First-principles data

HSE run on Gd4Zr3O12 (2 1 -3) (space group P1, #1), outermost layer 3 O, subsurface Gd4Zr3O9, from the bulk band edges finished: electron affinity = 0.70 eV